- InRhLa in C2/m, #12: r²SCAN mean Bader charge (La) 1.36 e, mean Bader charge (Rh) -1.11 e, mean Bader charge (In) -0.25 e